| compound | symmetry | case | method | remark | result |
|---|---|---|---|---|---|
| gas-phase reaction GeMe3(NEt2) → GeMe3(NHEt) + C2H4 | - | - | CCSD(T)//PBE0-D3(BJ) | not checked against measurements | one-step enthalpy of the transition state relative to the reactants at 298 K 258.2 kJ mol⁻¹ |
| neutral loss of CH on electron ionization of gaseous HCNH (products: NH⁺ + CH + 2 e⁻) | - | parent molecule: iminomethyl radical | ωB97M-V//ωB97X-D3(BJ) | not checked against measurements; a ground state's spin is unsure | 0 K thermochemical threshold energy 20.42 eV |
| OH-terminated a-WO3 (4.1 OH/nm²) as a model for tungsten native oxide | - | reaction [C4H9O3P]H* + Ru(EtCp)2 → [C4H9O3P]Ru(EtCp)* + EtCpH (Ru(EtCp)2 = bis(ethylcyclopentadienyl)ruthenium) at a full inhibitor layer of butylphosphonic acid (bound by BuPO3H2 + OH* → PC4H10O3* + H2O; 1.4 per nm²), less one molecule per cell,, 1.46 nm² cell | r2SCAN+rVV10 | not checked against measurements; one patch of a glass that a learned potential made | ΔE_TS (vs. separated reactants) 1.02 eV; activation barrier relative to the adsorbed state 2.39 eV; reaction energy from the separated reactants to the adsorbed products -0.16 eV; ΔE_r for non-interacting reactants going to non-interacting products 1.90 eV |
| complex-formation equilibrium Al(C3H2O4)(H2O)4⁺ + C3H2O4²⁻ = Al(C3H2O4)2(H2O)2⁻ + 2 H2O in aqueous medium | - | ligand, in any protonation state: malonate | ωB97M-V/SMD//B3LYP-D4 with 12 explicit outer waters | this method missed its lab check; the method's mean absolute error on like measurements is 1.8 log units | common logarithm of the equilibrium binding constant at 25 °C 8.3; standard molar Gibbs energy of reaction at 25 °C -47.1 kJ mol⁻¹ |
| IrH_ads → Ir_ads + H_ads on the (111) surface of iridium | - | - | optB88-vdW//rev-vdW-DF2 | the same calculation in rev-vdW-DF2 missed its lab check | E_a from the adsorbed reactant 0.42 eV |
| adlayer of dmap on Si-terminated NiSi2(111) | - | 1.54 nm² cell, dmap: 1-dimethylamino-2-propoxide | rev-vdW-DF2 | - | electron work function at a surface coverage of 4.6 nm⁻² 3.45 eV; average Bader charge per adsorbate at a coverage of 4.6 nm⁻² -0.82 e |
| gas-phase dissociative electron attachment e⁻ + ZrEtCl2 → ZrEtCl⁻ + Cl | - | - | r2SCAN-D4//ωB97X-D3(BJ) | not checked against measurements | 0 K thermochemical threshold energy 4.66 eV |
| amorphous SiO2 with a surface OH density of 4.1 nm⁻² | - | N atom (in C3H10N, which has no bond to the surface; bonded to H and 3 C; donating an H bond to O) of reacted NMe3 (turned into C3H10N (with H from the slab, with no bond to the surface)), coverage 0.69 per nm² | HSE06 ΔSCF on r2SCAN+rVV10 geometries | its lab check passed, but had no case like this; one small patch, and a learned potential made the glass; the surface is metastable, as it has a lower form; other products may be lower | N 1s binding energy (referenced to the vacuum level of the adsorbate-free surface, calibrated to one measured line) 407.51 eV |
| CdMo6Se8 | R-3, no. 148 | r2SCAN structure | r2SCAN | - | average Fermi velocity 1.63 ×10⁵ m/s |
| gas-phase reaction CH3N(CH3)CH2CHNCH3 → CH3NCHCH2 + N(CH3)2 | - | - | ωB97M(2)//PBE0-D3(BJ) | not checked against measurements | reaction enthalpy at 298 K 289.5 kJ mol⁻¹ |
| amorphous oxide with a metal composition of In:Ga:Zn = 4:2:3 | - | In atom (bonded to 5 O; 3.19 Å from the defect) at an O vacancy holding one H (charge +1; as H on metal; the missing O was bonded to 2 In and 1 Ga; nearest metals Ga at 1.7 Å, In at 2.2 Å, In at 2.3 Å, Zn at 2.7 Å and Zn at 3.5 Å) | LAK on r2SCAN geometries | such values missed their lab check, which had only other elements; a learned potential made the glass | ¹¹⁵In quadrupolar coupling constant C_Q 207 MHz |
| bare W(110) | - | reaction Hf(MeCp)2Me(OMe) → Hf(MeCp)2(OMe)* + Me* (Hf(MeCp)2Me(OMe) = methoxo(methyl)bis(methylcyclopentadienyl)hafnium) at a full inhibitor layer of trimethoxy(propyl)silane (bound by Si(nPr)(OMe)3 → SiC5H13O2* + CH2O* + ½ H2; 2.0 per nm²), 1.48 nm² cell | r2SCAN+rVV10 | not checked against measurements; a product has no bond to the surface, and might desorb; the inhibitors move aside, over an unknown barrier | reaction energy from the separated reactants to the adsorbed products -0.40 eV |
| solid Nb(C9H20N3)(NMe2)4 (C9H20N3 has SMILES CCN=C([N-]C(C)(C)C)N(C)C) | - | molecular crystal, space group P21/c, 4 formula units per primitive cell, hypothetical packing copied from the Ta analogue | rev-vdW-DF2 | this method missed its lab check on differences between like compounds; melting and decomposition are ignored; this method overstates metal-organics' vapor pressures, on average over tenfold; this functional's sublimation energies depend on the pseudopotentials | log10 of the vapor pressure in Pa at 25 °C -4.8; log10 of the vapor pressure in Pa at 125 °C 0.6; log10 of the vapor pressure in Pa at 175 °C 2.4; log10 of the vapor pressure in Pa at 225 °C 3.8; subl. temp. (VP = 1 mmHg) 440 K |
| the aqueous conversion of [Co(C2H2N3)(H2O)5]⁺ (octahedral, quartet, ligand bound by 1 ring N) to [Co(C2H2N3)(H2O)4]⁺ (trigonal bipyramidal, quartet, ligand bound by 1 ring N) | - | balanced by liquid water; ligand, in any protonation state: 1,2,3-triazole | PBE0-D3(BJ)/SMD//B3LYP-D4 with no outer waters | not checked against measurements | standard Gibbs free energy change at 25 °C 8.7 kJ mol⁻¹ |
| gaseous Ir(EtCp) | - | name: (ethylcyclopentadienyl)iridium | CCSD(T)//ωB97X-D3(BJ) | not checked against measurements | IE_v 6.36 eV; IP_ad 6.25 eV; E(neutral) − E(anion) with both at the neutral equilibrium geometry 1.10 eV; EA (adiabatic) 1.22 eV; VDE (anion) 1.36 eV |
| indium zinc oxide (amorphous, 1 In per 2 Zn) | - | In atom (bonded to 5 O at 2.08 to 2.18 Å), defect-free, quenched sample 2 | r2SCAN | such values missed their lab check, which had only other elements; a learned potential made the glass | ¹¹⁵In quadrupolar coupling constant C_Q 150 MHz; electric field gradient asymmetry parameter 0.82 |
| amorphous InGaZnO4 | - | O atom (bonded to 2 Ga and 1 Zn; 3.16 Å from the defect) at an O vacancy holding two H (charge 0; as two H on metals; the missing O was bonded to 1 Ga and 2 Zn; nearest metals Zn at 1.5 Å, Zn at 2.7 Å, Zn at 2.8 Å, Zn at 3.5 Å and Ga at 3.5 Å) | r2SCAN | not checked against measurements; a learned potential made the glass; the structure isn't a minimum in HSE06; includes a lasting rearrangement of the glass; with the core hole its sign may differ | O 1s binding energy shift in the initial-state approximation, relative to the O mean in the pristine film 0.02 eV; O 1s binding energy shift without final-state effects, relative to the same atom in the absence of the defect -0.07 eV |
| protolytic elimination of CH4 from SiCl(CH3)3 + N2H4 to form SiCl(CH3)2(NHNH2) in the gas phase | - | - | ωB97X-D3(BJ) | - | bond length r(Si–C) (reactant 1, reacting bond) 1.86 angstrom; MBO(Si–C) for the reacting bond in the first reactant 1.15; Si Hirshfeld charge (first reactant) 0.39 e; length of the reacting H–N bond in the second reactant 1.02 angstrom; H–N Mayer bond order in the second reactant (reacting bond) 0.99 |
| absorbed moisture (a single H2O, molecular or as two -OH groups) in amorphous indium-gallium-zinc oxide with a metal atom ratio of 1:3:6 | - | at a site beside a void where it rests at charge 0 as two hydroxyls, with O bonded to Zn at 2.02 Å, Zn at 2.12 Å, In at 2.28 Å, and O bonded to Zn at 1.97 Å, Ga at 1.99 Å, Fermi level at the conduction band minimum, against water vapour | DD-PBE0 | a learned potential made the glass; not checked against measurements, and a related check on crystals missed; without dispersion; one site in one model | charged-state formation energy (q = 0) -0.98 eV |
| gas-phase reaction HfCp2(OiPr)2 → HfCp2(OH)(OiPr) + propene | - | - | transition-state theory on PBE0-D3(BJ) | not checked against measurements | decadic logarithm of k∞ in s⁻¹ at a temperature of 200 °C -14.9; decadic logarithm of k∞ in s⁻¹ at a temperature of 300 °C -9.8; decadic logarithm of k∞ in s⁻¹ at a temperature of 400 °C -6.2 |
| bare (111)-oriented copper surface | - | ordered monolayer of the phosphonic acid C8H19O3P (R-PO(OH)2 → RPO3H* + ½ H2, R = octyl) | BEEF-vdW on rev-vdW-DF2 geometries | this kind of calculation missed its lab check | optimal packing density among 3.64, 4.55 and 5.21 (lowest energy per molecule) 4.55 molecules/nm² |
| Ru (0001), bare | - | reaction MoO2Cl2 → MoO2Cl* + Cl* at a full inhibitor layer of 3-hexyne (bound by hexyne → C6H9* + ½ H2; 3.2 per nm²), 1.57 nm² cell | optB88-vdW//r2SCAN+rVV10 | not checked against measurements | reaction energy from the separated reactants to the adsorbed products 0.18 eV |
| the gas-phase dissociative electron attachment e⁻ + GeMe2Et → GeMeEt⁻ + CH3 | - | - | r2SCAN-D4//ωB97X-D3(BJ) | not checked against measurements | 0 K thermochemical threshold energy 1.31 eV |
| gaseous CrO2I2 | - | name: diiododioxochromium | CCSD(T)//ωB97X-D3(BJ) | not checked against measurements; a large triples correction; probably a little low, as the bonds to iodine come out too short | E(neutral) − E(anion) with both at the neutral equilibrium geometry 3.19 eV |
| LiF(100) | - | reaction Li* + F* + PMe3(g) → Li vacancy + LiF(PMe3)(g) at a top Li atom (originally bonded to 5 F), 1.18 nm² cell | ωB97M-V//r2SCAN+rVV10 | not checked against measurements | ΔE_rxn per atom removed (overall reaction) 3.40 eV |
| layer of SiO2 on top of Si3N4 | - | mean line of the regular Si atoms inside the amorphous Si3N4 in a stack | r2SCAN ΔSCF on HSE06 geometries | one small model of the interface | Si 2p core level to amorphous Si3N4 VBM energy separation (calibrated to one measured peak) 100.98 eV |
| layered hexagonal GaN doped with 50 cat% Sc, held flat | - | stress-free, one quasi-random Ga24Sc24N48 cell | PBEsol | the same calculation in HSE06 missed its lab check | calculated band gap (counting any defect levels) 1.36 eV |
| intermediate of the gas-phase ligand exchange Al(CH3CH(CH3)O)(CH3)2 + AlCl3 → Al(CH3)2Cl + Al(CH3CH(CH3)O)Cl2 | - | singlet, with both the old and the new bonds | ωB97X-D3(BJ) | - | S − S(separated reactants) at 298 K and 1 bar -200.6 J/(mol K); sum of Hirshfeld charges on the atoms of the first reactant 0.10 e |
| aqueous cleavage of the Si-N bond of Si(SiH3)(NH2)2-NHSiH3 (a cluster model of silicon-rich nitride) by HF | - | 3 further explicit waters, etchant at 1 mol/L, associative path | r2SCAN-D4/SMD//B3LYP-D4 | this method missed its lab check | G_rel of the reactant complex (RC) at 25 °C, with the infinitely separated reactants set to zero 1.4 kJ mol⁻¹; relative free energy ΔG of the adduct IM1 at 25 °C (separated reactants taken as zero) -49.1 kJ mol⁻¹; ΔG of the second intermediate vs. separated reactants (adduct, 25 °C) -11.3 kJ mol⁻¹; free energy of the Si–O bond-forming transition state TS3 relative to the isolated reactants at 25 °C 16.1 kJ mol⁻¹; ΔG(INT3, adduct) vs. separated reactants at 25 °C -50.5 kJ mol⁻¹; G_rel of the 4th intermediate (adduct, 25 °C, separated reactants as reference) -22.5 kJ mol⁻¹ |
| three-Ga-backed N dangling-bond trap near Si3N4 on polar-face Al0.25Ga0.75N | - | 0.9 Å into the Al0.25Ga0.75N from interface 2, the N face, (000-1), of Al0.25Ga0.75N against Si3N4, total charge 0, reaction: N• + H2 → N-H + H | LC-ωPBE | one path at one site in one model; the released atom ends up bonded, not free; the start is hardly a minimum; not checked against measurements | initial-state energy, E_IS, with the lone neutral dangling bond and H2 in the gas phase as the energy zero 0.77 eV |
| aqueous cleavage of the Ti-N bond of Ti(OH)3-NHTi(OH)3 (a cluster model of the oxidised surface of a nitride of Ti) by HF2⁻ with NH4⁺ | - | 3 further explicit waters, etchant at 1 mol/L, its parts already together, a path on which the metal first binds the new group | r2SCAN-D4/SMD//B3LYP-D4 | this method missed its lab check; includes the metal's uptake of water; the metal may hold too few waters; forms with a further bridge, which can be much lower, were left out | G_rel of the reactant complex (RC) at 25 °C, with the infinitely separated reactants set to zero -15.0 kJ mol⁻¹; activation free energy ΔG‡ from the isolated reactants to TS1 at 25 °C (H transfer with formation of the Ti-F bond) 5.5 kJ mol⁻¹; G(first intermediate) − G(separated reactants) at 25 °C (intermediate with the bond intact and a new non-water group on the metal) -67.3 kJ mol⁻¹; Gibbs free energy of TS2 (Ti–F bond formation) relative to the separated reactants at 25 °C -44.0 kJ mol⁻¹; Gibbs free energy of the second intermediate (bond intact, new non-water ligand on the metal) relative to the separated reactants at 25 °C -84.6 kJ mol⁻¹; Gibbs free energy of TS3 (Ti-N bond cleavage) relative to the separated reactants at 25 °C -63.7 kJ mol⁻¹ |
| diamond-cubic germanium | Fd-3m, no. 227 | Bi on a lattice site (Bi_{Ge}), charge +1 | PBEsol | - | d(Bi–Ge) for the 4 closest Ge atoms 2.70 angstrom |